Computed values

Formula  Symmetry  Method  Remark  ω_max(Γ) [cm⁻¹]
tetragonal La3InO  P4/mmm  hybrid DFT (HSE06)  without LO-TO splitting  318